DFT results

Task: estimate the HSE06 on r²SCAN geometries result for an O atom (bonded to 2 Ga and 1 Zn; 3.24 Å from the defect) at interstitial H (charge -1; as H on metal; nearest metals Zn at 1.6 Å, Zn at 1.7 Å, Ga at 2.8 Å, Ga at 3.3 Å and Zn at 3.4 Å) in amorphous Ga-Zn oxide (Ga:Zn = 1:1) (remark: such values missed their lab check; a learned potential made the glass; usually not the lowest form at this charge; includes a lasting rearrangement of the glass).
Answer: quadrupole coupling C_Q of ¹⁷O 5.05 MHz

Q: What does r²SCAN with semicore states give for an O atom (bonded to 5 In at 2.21 to 2.55 Å) in amorphous indium gallium oxide with an atomic In:Ga ratio of 1:1 (defect-free, melt-quenched sample 5) (remark: such values missed their lab check; a learned potential made the glass)?
A: The quadrupole coupling C_Q of ¹⁷O is 1.76 MHz.

Q: What does r2SCAN give for an O atom (bonded to 4 Zn; 3.57 Å from the defect) at an O vacancy holding one H (charge +1; as H on metal; the missing O was bonded to 1 Ga and 3 Zn; nearest metals Ga at 1.8 Å, Zn at 2.0 Å, Zn at 2.5 Å, Zn at 2.7 Å and Ga at 3.2 Å) in amorphous Ga-Zn oxide (Ga:Zn = 1:5) (remark: such values missed their lab check; a learned potential made the glass)?
A: The quadrupole coupling C_Q of ¹⁷O is 2.27 MHz and the field-gradient asymmetry η is 0.24.

Q: What does r2SCAN give for an O atom (bonded to 1 In and 3 Zn; 3.44 Å from the defect) at an O vacancy (charge +2; the missing O was bonded to 4 In; nearest metals In at 2.4 Å, In at 2.5 Å, In at 2.5 Å, In at 2.7 Å and Zn at 3.5 Å) in amorphous indium zinc oxide with an atomic In:Zn ratio of 2:1 (remark: such values missed their lab check; a learned potential made the glass)?
A: The quadrupole coupling C_Q of ¹⁷O is 2.48 MHz and the field-gradient asymmetry η is 0.25.

Q: What does LAK on r²SCAN geometries give for an O atom (bonded to 4 In; 3.77 Å from the defect) at interstitial H (charge -1; as a hydroxyl; nearest metals In at 2.5 Å, In at 2.6 Å, Ga at 2.6 Å, In at 2.6 Å and In at 2.8 Å) in amorphous oxide with a metal composition of In:Ga:Zn = 3:2:1 (remark: such values missed their lab check; a learned potential made the glass; it may ionize in a larger cell; metals trap two of the electrons, and in HSE06 such forms are almost never as stable as charge +1)?
A: The quadrupole coupling C_Q of ¹⁷O is 1.59 MHz.

Task: estimate the r2SCAN result for an O atom (bonded to 2 In, 1 Ga and 1 Zn; 3.09 Å from the defect) at an O vacancy with one H 2.7 Å away (charge -1; as H on metal; the missing O was bonded to 2 In and 1 Zn; the metals nearest to the vacant site are Zn at 1.7 Å, In at 1.7 Å, In at 2.3 Å, Zn at 3.2 Å and In at 3.3 Å) in a-InGaZnO₄ (low density, 5.53 g/cc) (remark: such values missed their lab check; a learned potential made the glass; metals trap two of the electrons, and in HSE06 such forms are almost never as stable as charge +1).
Answer: quadrupole coupling C_Q of ¹⁷O -3.36 MHz and field-gradient asymmetry η 0.52

Task: estimate the r²SCAN with semicore states result for an O atom (bonded to 2 Ga and 1 Zn at 1.81 to 2.01 Å) in amorphous gallium zinc oxide with an atomic Ga:Zn ratio of 2:1 (defect-free, melt-quenched sample 4) (remark: such values missed their lab check; a learned potential made the glass).
Answer: quadrupole coupling C_Q of ¹⁷O 5.22 MHz

Task: estimate the HSE06 on r²SCAN geometries result for an O atom (bonded to 1 In, 1 Ga and 1 Zn; 1.79 Å from the defect) at interstitial H (charge +1; as a hydroxyl; nearest metals Ga at 2.5 Å, In at 2.6 Å, In at 2.6 Å, In at 2.9 Å and In at 3.1 Å) in amorphous oxide with a metal composition of In:Ga:Zn = 5:1:3 (remark: such values missed their lab check; a learned potential made the glass).
Answer: quadrupole coupling C_Q of ¹⁷O -4.28 MHz

Q: What does r2SCAN give for an O atom (bonded to 2 Ga and 1 Zn; 3.39 Å from the defect) at an O vacancy holding two H (charge 0; as two H on metals; the missing O was bonded to 3 Ga; nearest metals Ga at 1.9 Å, Ga at 2.1 Å, Ga at 2.6 Å, Ga at 3.0 Å and Ga at 3.4 Å) in amorphous Ga-Zn oxide (Ga:Zn = 5:1) (remark: such values missed their lab check; a learned potential made the glass)?
A: The quadrupole coupling C_Q of ¹⁷O is 4.53 MHz and the field-gradient asymmetry η is 0.39.

Q: What does HSE06 on r²SCAN geometries give for an O atom (neighbours Ga at 1.90 Å (which has 3 O), In at 2.15 Å (6 O), In at 2.20 Å (5 O); 3.25 Å from the defect) at an O vacancy (charge 0; the missing O was bonded to 2 Ga and 1 Zn; nearest metals Ga at 1.6 Å, Ga at 1.7 Å, Zn at 2.7 Å, Ga at 3.4 Å and Zn at 3.5 Å) in amorphous oxide with a metal composition of In:Ga:Zn = 2:3:1 (remark: such values missed their lab check; a learned potential made the glass)?
A: The quadrupole coupling C_Q of ¹⁷O is 5.13 MHz and the field-gradient asymmetry η is 0.40.

Task: estimate the LAK on r²SCAN geometries result for an O atom (bonded to 1 Ga and 3 Zn; 2.97 Å from the defect) at an O vacancy holding one H (charge +1; as H on metal; the missing O was bonded to 1 Ga and 3 Zn; nearest metals Zn at 1.8 Å, Zn at 1.9 Å, Zn at 2.8 Å, Ga at 3.0 Å and Zn at 3.2 Å) in amorphous gallium zinc oxide with an atomic Ga:Zn ratio of 1:2 (remark: such values missed their lab check; a learned potential made the glass; includes a lasting rearrangement of the glass).
Answer: quadrupole coupling C_Q of ¹⁷O -3.47 MHz

Q: What does HSE06 on r²SCAN geometries give for an O atom (bonded to 2 Ga and 1 Zn; to 1 In, 2 Ga and 1 Zn without the defect; 2.85 Å from the defect) at interstitial H (charge +1; as a hydroxyl; nearest metals Ga at 2.3 Å, Ga at 2.4 Å, In at 2.8 Å, Ga at 2.9 Å and In at 3.0 Å) in amorphous In-Ga-Zn oxide (In:Ga:Zn = 1:2:1) (remark: such values missed their lab check; a learned potential made the glass; includes a lasting rearrangement of the glass)?
A: The quadrupole coupling C_Q of ¹⁷O is 5.21 MHz.

Q: What does LAK on r²SCAN geometries give for an O atom (bonded to 3 Ga; 2.65 Å from the defect) at an O vacancy (charge 0; the missing O was bonded to 3 Ga; nearest metals Ga at 1.5 Å, Ga at 1.6 Å, Ga at 2.3 Å, In at 3.5 Å and Ga at 3.7 Å) in amorphous In-Ga oxide (In:Ga = 1:5) (remark: such values missed their lab check; a learned potential made the glass)?
A: The quadrupole coupling C_Q of ¹⁷O is 4.03 MHz.

Q: What does LAK on r²SCAN geometries give for an O atom (bonded to 2 In and 1 Ga; 2.86 Å from the defect) at interstitial H (charge +1; as a hydroxyl; nearest metals Ga at 2.2 Å, Ga at 2.5 Å, In at 2.7 Å, In at 2.8 Å and Ga at 2.8 Å) in amorphous indium gallium oxide with an atomic In:Ga ratio of 2:1 (remark: such values missed their lab check; a learned potential made the glass)?
A: The quadrupole coupling C_Q of ¹⁷O is 3.35 MHz.

Task: estimate the LAK on r²SCAN geometries result for an O atom (bonded to 1 In, 2 Ga and 1 Zn; 3.38 Å from the defect) at interstitial H (charge +1; as a hydroxyl; nearest metals Zn at 2.4 Å, Ga at 2.5 Å, Ga at 2.5 Å, In at 2.7 Å and In at 2.8 Å) in amorphous oxide with a metal composition of In:Ga:Zn = 1:4:1 (remark: such values missed their lab check; a learned potential made the glass).
Answer: quadrupole coupling C_Q of ¹⁷O 3.13 MHz

Q: What does LAK on r²SCAN geometries give for an O atom (bonded to 2 Ga; 3.14 Å from the defect) at an O vacancy holding one H (charge +1; as H on metal; the missing O was bonded to 1 In and 2 Zn; nearest metals Zn at 1.9 Å, Zn at 1.9 Å, In at 2.8 Å, Ga at 3.2 Å and Ga at 3.4 Å) in amorphous oxide with a metal composition of In:Ga:Zn = 1:1:2 (remark: such values missed their lab check; a learned potential made the glass; the sign means little, as η is near 1)?
A: The quadrupole coupling C_Q of ¹⁷O is 4.31 MHz.

Q: What does LAK on r²SCAN geometries give for an O atom (bonded to 3 In and 1 Ga; 2.77 Å from the defect) at an O vacancy holding one H (charge -1; as H on metal; the missing O was bonded to 4 In; nearest metals In at 2.0 Å, In at 2.5 Å, In at 2.5 Å, Ga at 2.7 Å and In at 3.2 Å) in amorphous In-Ga-Zn oxide (In:Ga:Zn = 10:1:1) (remark: such values missed their lab check; a learned potential made the glass; it may ionize in a larger cell; metals trap two of the electrons, and in HSE06 such forms are almost never as stable as charge +1; includes a lasting rearrangement of the glass)?
A: The quadrupole coupling C_Q of ¹⁷O is 4.47 MHz.

Q: What does r²SCAN with semicore states give for an O atom (bonded to 4 In at 2.11 to 2.52 Å) in amorphous oxide with a metal composition of In:Ga:Zn = 3:1:1 (defect-free, melt-quenched sample 8) (remark: such values missed their lab check; a learned potential made the glass)?
A: The quadrupole coupling C_Q of ¹⁷O is 3.10 MHz.

Q: What does LAK on r²SCAN geometries give for an O atom (bonded to 2 Ga and 2 Zn at 1.81 to 2.20 Å) in amorphous oxide with a metal composition of In:Ga:Zn = 2:1:3 (defect-free, melt-quenched sample 4) (remark: such values missed their lab check; a learned potential made the glass)?
A: The quadrupole coupling C_Q of ¹⁷O is 3.53 MHz.

Q: What does LAK on r²SCAN geometries give for an O atom (bonded to 2 In and 1 Ga; 3.09 Å from the defect) at interstitial H (charge -1; as a hydroxyl; nearest metals Ga at 2.4 Å, In at 2.8 Å, Ga at 2.9 Å, Ga at 3.1 Å and Ga at 3.4 Å) in amorphous indium gallium oxide with an atomic In:Ga ratio of 1:2 (remark: such values missed their lab check; a learned potential made the glass; metals trap two of the electrons, and in HSE06 such forms are almost never as stable as charge +1)?
A: The quadrupole coupling C_Q of ¹⁷O is 5.77 MHz.

Task: estimate the LAK on r²SCAN geometries result for an O atom (bonded to 3 In; 3.82 Å from the defect) at an O vacancy with one H 4.0 Å away (charge -1; as H on metal; the missing O was bonded to 2 In and 2 Zn; the metals nearest to the vacant site are In at 1.3 Å, In at 1.7 Å, In at 2.8 Å, Zn at 3.8 Å and Ga at 3.8 Å) in amorphous In-Ga-Zn oxide (In:Ga:Zn = 3:1:2) (remark: such values missed their lab check; a learned potential made the glass; metals trap two of the electrons, and in HSE06 such forms are almost never as stable as charge +1).
Answer: quadrupole coupling C_Q of ¹⁷O 4.25 MHz

Q: What does LAK on r²SCAN geometries give for an O atom (bonded to 4 Zn; to 1 In and 4 Zn without the defect; 3.77 Å from the defect) at an O vacancy holding two H (charge 0; as two H on metals; the missing O was bonded to 1 In and 3 Zn; nearest metals Zn at 1.9 Å, Zn at 2.0 Å, In at 2.1 Å, Zn at 2.7 Å and Zn at 2.9 Å) in amorphous indium zinc oxide with an atomic In:Zn ratio of 1:2 (remark: such values missed their lab check; a learned potential made the glass)?
A: The quadrupole coupling C_Q of ¹⁷O is 2.93 MHz.

Task: estimate the LAK on r²SCAN geometries result for an O atom (bonded to 2 In and 2 Zn; 3.40 Å from the defect) at an O vacancy with one H 3.5 Å away (charge -1; as H on metal; the missing O was bonded to 1 In and 3 Zn; the metals nearest to the vacant site are In at 1.6 Å, Zn at 1.9 Å, Zn at 2.6 Å, Zn at 2.6 Å and Zn at 3.0 Å) in amorphous In-Zn oxide (In:Zn = 1:5) (remark: such values missed their lab check; a learned potential made the glass; metals trap two of the electrons, and in HSE06 such forms are almost never as stable as charge +1; includes a lasting rearrangement of the glass).
Answer: quadrupole coupling C_Q of ¹⁷O 1.31 MHz

Task: estimate the HSE06 on r²SCAN geometries result for an O atom (bonded to 3 In and 1 Zn; 3.23 Å from the defect) at an O vacancy (charge +2; the missing O was bonded to 3 In; nearest metals In at 2.3 Å, In at 2.5 Å, In at 3.2 Å, In at 3.6 Å and In at 3.7 Å) in amorphous indium zinc oxide with an atomic In:Zn ratio of 5:1 (remark: such values missed their lab check; a learned potential made the glass; includes a lasting rearrangement of the glass).
Answer: quadrupole coupling C_Q of ¹⁷O 2.48 MHz

Task: estimate the HSE06 on r²SCAN geometries result for an O atom (bonded to 2 In and 1 Zn; 3.01 Å from the defect) at interstitial H (charge -1; as H on metal; nearest metals Zn at 1.6 Å, In at 2.1 Å, In at 2.6 Å, In at 3.0 Å and In at 3.4 Å) in amorphous In-Ga-Zn oxide (In:Ga:Zn = 2:1:2) (remark: such values missed their lab check; a learned potential made the glass; usually not the lowest form at this charge).
Answer: quadrupole coupling C_Q of ¹⁷O 4.65 MHz